## zirconium solute at the Σ11[1-10](332) symmetrical tilt grain boundary in face-centered cubic copper, solute on the Cu site 1.4 Å away from the interface plane, boundary area of 1.20 nm² per solute atom
r²SCAN results
remark: this method missed its lab check
solute segregation energy, referenced to a substitutional site in bulk Cu (negative values favour segregation): -0.14 eV